DFT results

Within HSE, neutral Al_i in intermetallic AgAl6 in #166 (supercell size: 28 atoms) is found to have a mean density of states in a window of roughly ±0.4 eV centred on EF of 0.286 states/eV per atom. the zirconium niobium iron phosphide ZrNbFe2P2 in #31 was studied in r²SCAN, where its mean bond length at the Nb site for 16-fold coordination equals 2.889 Å. Sb_Mg (site 2 of 2) in magnesium zinc tungsten oxide Mg2ZnWO6 in #146 (1/8 substitution) was studied in r²SCAN (remark: doubtful), where its c-axis lattice parameter equals 14.01 Å and its average of the 6 shortest interatomic distances from the doping site equals 2.259 Å. The (100) surface of FeCoPt2 in I4/mmm (9.4 Å film) was studied in HSE, where its total magnetic moment per atom equals 1.61 μ_B/atom. Within r²SCAN, the (010) facet of scandium gallium aluminum nitride Sc2Ga3AlN6 in #65 (t_film = 12.8 Å) is found to have an E_vac − E_VBM of 3.83 eV. Li substituting for Mg in Mg2AuAg in Fm-3m (1 in 16) was studied in r²SCAN, where its mean density of states in a window of roughly ±0.4 eV centred on EF equals 0.259 states/eV per atom. Within rVV10, Te_Se (site 6 of 6) in titanium molybdenum selenide TiMo2Se6 in #156 (1/24 substitution) is found to have a substitution energy E_sub of 0.64 eV. Within HSEsol+SOC, the AgBi2S3F(010) surface in #11 (t_film = 5.9 Å) is found to have an E_vac − E_VBM of 5.79 eV. Within r²SCAN, the potassium titanium oxide K2Ti2O5 in #12 is found to have an average volume per atom of 15.6 Å^3/atom. Within r2SCAN+rVV10, the intermetallic Sr2Ni3(110) surface in #64 (t_film = 6.7 Å) is found to have a WF of 2.84 eV. the indium chromium sulfide InCrS3 in #36 was studied in rVV10 (remark: without LO-TO splitting), where its highest phonon wavenumber at q = 0 (without LO–TO splitting) equals 356 cm-1. Within r²SCAN, neutral V_Pt (site 1 of 5) in intermetallic Mg4Pt5Sn6 in #8 (supercell size: 45 atoms) is found to have an average outward displacement of the defect's nearest neighbors of -0.010 Å and a maximum atomic displacement in the host lattice of 0.095 Å.